TiSi2O6 in the amorphous state, one CO2 molecule, at one cell's bottleneck, in a ring of 3 Ti, 5 Si and 8 O atoms, centred 2.22 Å from the nearest atom of the undisturbed glass, closest contact O to O 2.50 Å | transition-state theory on r2SCAN+rVV10 (remark: not checked against measurements; a learned potential made the glass; bonds of the glass change; may hold only below about 10^3 Pa; for the intact gas, which may also react with the glass; counted from a lower form of the glass; uncertain by an order of magnitude or more; a real film may be far more permeable) | log10 P at 25 °C for that cell (dilute-gas permeability P in mol/(m·s·Pa)): -35.3
amorphous SnO2, one Ne atom, at one cell's bottleneck, in a ring of 6 Sn and 6 O atoms, centred 1.53 Å from the nearest atom of the undisturbed glass, closest contact Ne to O 2.14 Å | transition-state theory on r2SCAN+rVV10 (remark: not checked against measurements; a learned potential made the glass; bonds of the glass change; uncertain by an order of magnitude or more; a real film may be far more permeable) | log10 P at 25 °C for that cell (dilute-gas permeability P in mol/(m·s·Pa)): -56.1 | log10 P at 200 °C for that cell (dilute-gas permeability P in mol/(m·s·Pa)): -40.5 | log10 P at 400 °C for that cell (dilute-gas permeability P in mol/(m·s·Pa)): -32.6
GeS2 in the amorphous state, one H2O molecule | transition-state theory on r2SCAN+rVV10 (remark: not checked against measurements; a learned potential made the glass; may hold only below about 10^3 Pa; uncertain by an order of magnitude or more; a real film may be far more permeable; in some cells a lower path may be missing, or what the saddle joins is unconfirmed, or the barrier is only a lower bound for its path, or one of the path's saddles is unconfirmed, so the barrier may be too low, or the top is approximate, as no saddle converged) | log10 P (P in mol m⁻¹ s⁻¹ Pa⁻¹, dilute gas, 25 °C, median of 5 cells): -14.8
Y2Si2O7 in the amorphous state, one H2O molecule | transition-state theory on r2SCAN on r2SCAN+rVV10 geometries (remark: not checked against measurements; a learned potential made the glass; for the intact gas, which may also react with the glass; uncertain by an order of magnitude or more; a real film may be far more permeable; in some cells the gas reacts beyond the saddle, or a lower path may be missing, or what the saddle joins is unconfirmed, or the barrier is only a lower bound for its path, or one of the path's saddles is unconfirmed, so the barrier may be too low, or the top is approximate, as no saddle converged) | log10 P (P in mol m⁻¹ s⁻¹ Pa⁻¹, dilute gas, 200 °C, median of 5 cells): -32.7 | log10 P (P in mol m⁻¹ s⁻¹ Pa⁻¹, dilute gas, 400 °C, median of 5 cells): -27.7 | log10 P (P in mol m⁻¹ s⁻¹ Pa⁻¹, dilute gas, 900 °C, median of 5 cells): -22.6
Zr2Al2O7 in the amorphous state, one Kr atom, bottleneck of one cell, d(center–nearest atom) = 0.98 Å in the unperturbed host, guest–host d_min = 2.47 Å for Kr···O | transition-state theory on r2SCAN+rVV10 (remark: not checked against measurements; a learned potential made the glass; bonds of the glass change; what the saddle joins is unconfirmed; the barrier is only a lower bound for its path; a lower path may be missing; uncertain by an order of magnitude or more; a real film may be far more permeable) | log10 P at 25 °C for that cell (dilute-gas permeability P in mol/(m·s·Pa)): -116.2 | log10 P at 200 °C for that cell (dilute-gas permeability P in mol/(m·s·Pa)): -78.6 | log10 P at 400 °C for that cell (dilute-gas permeability P in mol/(m·s·Pa)): -59.6
ZrSiO4 in the amorphous state, one Ar atom | transition-state theory on PBE0-D3(BJ) on r2SCAN+rVV10 geometries (remark: not checked against measurements; a learned potential made the glass; uncertain by an order of magnitude or more; a real film may be far more permeable) | log10 P (P in mol m⁻¹ s⁻¹ Pa⁻¹, dilute gas, 25 °C, median of 5 cells): -56.4 | log10 P (P in mol m⁻¹ s⁻¹ Pa⁻¹, dilute gas, 200 °C, median of 5 cells): -40.8 | log10 P (P in mol m⁻¹ s⁻¹ Pa⁻¹, dilute gas, 400 °C, median of 5 cells): -33.0 | log10 P (P in mol m⁻¹ s⁻¹ Pa⁻¹, dilute gas, 900 °C, median of 5 cells): -25.0
Hf2Si2O5N2 in the amorphous state, one triplet O2 molecule, single-cell bottleneck, center-to-nearest-atom distance 1.77 Å in the pristine glass, closest gas–glass approach 2.32 Å between O and O | transition-state theory on r2SCAN+rVV10 (remark: not checked against measurements; a learned potential made the glass; bonds of the glass change; the search can miss sites where the gas takes an electron or reacts; for the intact gas, which may also react with the glass; what the saddle joins is unconfirmed; the top is approximate, as no saddle converged; uncertain by an order of magnitude or more; a real film may be far more permeable) | log10 P at 25 °C for that cell (dilute-gas permeability P in mol/(m·s·Pa)): -61.0 | log10 P at 200 °C for that cell (dilute-gas permeability P in mol/(m·s·Pa)): -44.2 | log10 P at 400 °C for that cell (dilute-gas permeability P in mol/(m·s·Pa)): -35.7 | log10 P at 900 °C for that cell (dilute-gas permeability P in mol/(m·s·Pa)): -26.9
amorphous Ga2O3, one Ne atom | transition-state theory on rev-vdW-DF2 on r2SCAN+rVV10 geometries (remark: not checked against measurements; a learned potential made the glass; uncertain by an order of magnitude or more; a real film may be far more permeable; in some cells the barrier is only a lower bound for its path, or one of the path's saddles is unconfirmed, so the barrier may be too low, or a lower path may be missing) | log10 P (P in mol m⁻¹ s⁻¹ Pa⁻¹, dilute gas, 25 °C, median of 5 cells): -56.8 | log10 P (P in mol m⁻¹ s⁻¹ Pa⁻¹, dilute gas, 200 °C, median of 5 cells): -41.0 | log10 P (P in mol m⁻¹ s⁻¹ Pa⁻¹, dilute gas, 400 °C, median of 5 cells): -33.0
a-SiOₓ (x = 1.5, Si44O66 model), one HF molecule | transition-state theory on PBE0-D3(BJ) on r2SCAN+rVV10 geometries (remark: not checked against measurements; the glass is a bond-switching model; uncertain by an order of magnitude or more; a real film may be far more permeable; in some cells a lower path may be missing) | log10 P (P in mol m⁻¹ s⁻¹ Pa⁻¹, dilute gas, 200 °C, median of 5 cells): -18.0 | log10 P (P in mol m⁻¹ s⁻¹ Pa⁻¹, dilute gas, 400 °C, median of 5 cells): -17.1 | log10 P (P in mol m⁻¹ s⁻¹ Pa⁻¹, dilute gas, 900 °C, median of 5 cells): -16.2
amorphous Al3O3N, one Ne atom | transition-state theory on rev-vdW-DF2 on r2SCAN+rVV10 geometries (remark: not checked against measurements; a learned potential made the glass; uncertain by an order of magnitude or more; a real film may be far more permeable; in some cells the top is approximate, as no saddle converged, or what the saddle joins is unconfirmed, or the barrier is only a lower bound for its path) | log10 P (P in mol m⁻¹ s⁻¹ Pa⁻¹, dilute gas, 25 °C, median of 5 cells): -70.3 | log10 P (P in mol m⁻¹ s⁻¹ Pa⁻¹, dilute gas, 200 °C, median of 5 cells): -49.4 | log10 P (P in mol m⁻¹ s⁻¹ Pa⁻¹, dilute gas, 400 °C, median of 5 cells): -38.9
amorphous GeSe2, one H2O molecule, at one cell's bottleneck, centred 2.47 Å from the nearest atom of the undisturbed glass, closest contact H to Se 2.38 Å | transition-state theory on r2SCAN+rVV10 (remark: not checked against measurements; a learned potential made the glass; bonds of the glass change; may hold only below about 10^3 Pa; a lower path may be missing; the top is approximate, as no saddle converged; uncertain by an order of magnitude or more; a real film may be far more permeable) | log10 P at 25 °C for that cell (dilute-gas permeability P in mol/(m·s·Pa)): -17.5
LaAlO3 in the amorphous state, one Ne atom, at one cell's bottleneck, in a ring of 2 Al, 2 La and 4 O atoms, centred 1.15 Å from the nearest atom of the undisturbed glass, closest contact Ne to O 2.33 Å | transition-state theory on r2SCAN+rVV10 (remark: not checked against measurements; a learned potential made the glass; bonds of the glass change; the top is approximate, as no saddle converged; uncertain by an order of magnitude or more; a real film may be far more permeable) | log10 P at 25 °C for that cell (dilute-gas permeability P in mol/(m·s·Pa)): -44.9 | log10 P at 200 °C for that cell (dilute-gas permeability P in mol/(m·s·Pa)): -33.5 | log10 P at 400 °C for that cell (dilute-gas permeability P in mol/(m·s·Pa)): -27.7